r2SCAN run on Zn3Ni2La (space group P6/mmm) finished: shear modulus G = 41 GPa, tensile modulus = 108 GPa
r2SCAN run on RuTi5Sb2 (space group I4/mcm) finished: magnetization M = 0.0 μB/atom
r2SCAN+rVV10 run on AlIr2TaSb2(0 0 1) slab (space group I-42d) finished: electron work function = 4.1 eV
HSE06 run on BiKTeS (space group F-43m) finished: calculated lowest direct bandgap = 2.02 eV, bandgap calculated with spin–orbit coupling (SOC) = 1.08 eV
r2SCAN run on Ni3SnBi2 (space group P63/mmc) finished: shear modulus G = 24 GPa, tensile modulus = 63 GPa
HSE06 run on Ag2HgGeTe2Se2 (space group C2) finished: calculated lowest direct bandgap = 0.58 eV
r2SCAN+rVV10 run on BiCuCa (space group P6_3/mmc) finished: formation enthalpy = -0.6 eV atom⁻¹
r2SCAN+rVV10 run on VTaO2F6 (space group Amm2) finished: calculated energy gap = 3.0 eV